Simulation summary

Heusler Ag₂InLa
functional: r²SCAN
E_form: -0.4 eV per atom

Mn6AlGe (P4/mmm), (112) surface
functional: r²SCAN
remark: on (112), next to Mn
r2SCAN activation energy for dissociation of adsorbed H₂: 0.04 eV
E_ads(dissociated H₂, adjacent fragments, r2SCAN): -1.30 eV
r²SCAN transition state energy for dissociative chemisorption of H₂: -0.03 eV

Nd2Ir2O7 (Fd-3m), (331) surface
functional: r²SCAN
surface formation energy: 1.4 J/m2

Cu2HgSiS4 (Pmn21)
functional: an optimally tuned hybrid with spin-orbit coupling
calculated band gap: 1.9 eV